First-principles data

Al$_2$O$_3$-capped fcc Rh(111) with a thin, melt-quenched cap, layer coverage 50 nm⁻², mean over 2 configurations, surface supercell area 100 Å² | r²SCAN + Boltzmann transport (remark: this method missed its lab check; a learned potential made the layer) | diffuseness 1 - p of electron scattering (share of drift momentum lost, 0 if specular) 0.823 | added resistivity times thickness per surface of a thick film 4.27 μΩ cm nm